Simulation summary

ZnO(0001) (wurtzite, hydroxylated, 5.6 bridging OH/nm²), surface Zn atom (bonded to 4 O; 1.3 Å below the adsorbate-free surface's top heavy atom; one of 4 alike) beside intact adsorbed C2H4, coverage 0.92 × 10¹⁴ cm⁻² by r²SCAN+rVV10 (remark: the slab has an unscreened polarization field; a bond of the surface opens) → shortest bond length Zn-O 1.95 Å, longest bond length Zn-O 2.03 Å